Computed values

Q: What does SevenNet-0 (machine-learned potential) give for W substituting for Mo in Mo3Se4 (space group R-3) (1 in 12)?
A: The substitutional energy is 0.43 eV.

Task: estimate the DFT-HSE06 result for the (010) surface of Hf3Rh2CuGaAl2 (space group Amm2) (18.5 Å film).
Answer: calculated VBM–CBM gap 0.00 eV

Task: estimate the DFT-HSE06 result for Sc_Ti in NiAs-type titanium monoselenide (site fraction 1/18) (remark: doubtful: it includes the strain energy of another functional's geometry).
Answer: substitutional energy -0.87 eV

Q: What does vdW-DF2 give for a neutral Ni vacancy in Co3Ni (space group P63/mmc) (24-atom cell)?
A: The density of states N(E) averaged over approximately E_F ± 0.4 eV is 0.978 states/eV per atom, the electron spin polarization in an energy window around E_F is -54.79 %, the total magnetic moment per cell is 31.66 μB and the highest spin magnetic moment among all atomic sites is 1.645 μB.

Task: estimate the PET-OMat-S (machine-learned potential) result for Nb2MoGe6 (space group C222).
Answer: ΔH_f -0.25 eV/atom

Task: estimate the DFT-HSE06 result for a (010)-oriented monoclinic Ca2O2Cl3 surface (space group C2/m, monoclinic) (thickness t = 10.0 Å).
Answer: work function 6.22 eV

Q: What does DFT-PBEsol give for a (110)-oriented cubic InScFr2Cl6 surface (space group Fm-3m, cubic) (thickness t = 11.6 Å)?
A: The surface energy σ is 0.14 J/m².

As measured, PbSiO3 (amorphous) has a Young's modulus of 44.08 GPa.
Q: What does DFT-r2SCAN give for cubic lead metasilicate (PbSiO3) (space group Pm-3m, cubic)?
A: The Voigt–Reuss–Hill shear modulus is 132.6 GPa, the Young's modulus (Voigt–Reuss–Hill average) is 333.2 GPa, the elastic modulus C11 is 309.2 GPa, the elastic modulus C12 is 187.4 GPa, the elastic modulus C44 is 221.7 GPa and the Poisson's ratio (Hill) is 0.256.